Computed values

[GFN1-xTB (tight binding)] monoclinic ordered Sn0.125Si0.875 (No. 11): density of electronic states g(E) within roughly 0.4 eV on either side of the Fermi level = 0.154 states/eV per atom
[PBEsol] monoclinic In3Y3Se5S (No. 8) (remark: doubtful): CBM effective mass = 0.40 m₀